{"formula": "Al2Ta5W", "sg": "No. 115", "xc": "EAM (force field)", "lowest optical phonon at the zone centre (negative if imaginary) [cm⁻¹]": 72.63}